DFT results

At the DFT (PBEsol) level, Nb6CP2 in C2/m shows a bulk elastic modulus of 225 GPa.

At the DFT (PBEsol) level, Nb2V3Al in P63/mmc shows a bulk elastic modulus of 183 GPa.

According to PET-OMat-S (machine-learned potential), HgCd$_{4}$S$_{4}$Te in Imm2 has a bulk elastic modulus of 48 GPa.

At the DFT-LDA level, Ca2GeTe3 in Immm shows a bulk elastic modulus of 48 GPa.

At the DFT (PBEsol) level, intermetallic V$_{4}$WRu in P4/mmm shows a bulk elastic modulus of 248 GPa.

According to SevenNet-0 (machine-learned potential), intermetallic Ag$_{5}$PdAl in P1 has a bulk elastic modulus of 99 GPa.

According to rVV10, Al5GaSe6 in Cm (remark: doubtful: it relaxed to a cell whose proportions differ from the given one's by over 8%) has a bulk elastic modulus of 31 GPa.

At the DFT (PBEsol) level, intermetallic MgPt$_{2}$Al in I4/mmm shows a bulk elastic modulus of 173 GPa.

According to DFT (PBEsol), Al3N2As in Cmc21 has a bulk elastic modulus of 144 GPa.

According to SevenNet-l3i5 (machine-learned potential), intermetallic Ta$_{4}$Mo$_{3}$ in R$\bar{3}$m has a bulk elastic modulus of 224 GPa.

According to PET-MAD-S 1.6 (machine-learned potential), PdAu8 in I4/mmm has a bulk elastic modulus of 121 GPa.

According to PET-MAD-S 1.6 (machine-learned potential), Cs2ZnSnTe4 in I-42m has a bulk elastic modulus of 18 GPa.

According to PET-OMat-S (machine-learned potential), ScGa2CrO6 in R3 has a bulk elastic modulus of 181 GPa.

According to rigid-ion Morse (force field), Fe$_{2}$GeO$_{5}$ in Cmcm has a bulk elastic modulus of 203 GPa.

According to vdW-DF3-opt2, alpha-Ta has a bulk elastic modulus of 200 GPa. Experimentally, it has a bulk modulus of 192 GPa (bcc, Vinet fit, Ar pressure medium, high-pressure XRD).

At the PET-OMAD-S (machine-learned potential) level, Sn$_{3}$Ge$_{2}$ (tin germanide) in Imm2 shows a bulk elastic modulus of 46 GPa.

At the rev-vdW-DF2 level, Al2S2Se in C2/m shows a bulk elastic modulus of 35 GPa.

According to DFT (PBEsol), Ga$_{3}$In$_{2}$AsSb$_{4}$ in R3m has a bulk elastic modulus of 50 GPa.

According to r2SCAN meta-GGA, intermetallic MoAl in P4/nmm has a bulk elastic modulus of 177 GPa.

According to DFT (PBEsol), intermetallic La$_{2}$Y$_{6}$AgAu$_{3}$ in I4mm has a bulk elastic modulus of 54 GPa.

According to DFT (PBEsol), CaYO2Cl in C2/m has a bulk elastic modulus of 63 GPa.

At the PET-OMAD-S (machine-learned potential) level, Sr5CaZn4 in P4/mmm shows a bulk elastic modulus of 23 GPa.

At the PET-OMAD-S+D3(BJ) (machine-learned potential) level, Ga5NP3As in R3m shows a bulk elastic modulus of 90 GPa.

At the MACE-MPA-0 (machine-learned potential) level, intermetallic ScHfZnIn in P4mm shows a bulk elastic modulus of 85 GPa.